Computed values

With CCSD(T)//ωB97X-D3(BJ), we obtain for the gas-phase dissociative electron attachment e⁻ + AsH2(OEt) → AsH(OEt)⁻ + H (remark: not checked against measurements) a thermochemical reaction threshold ΔE(0 K) of 1.92 eV.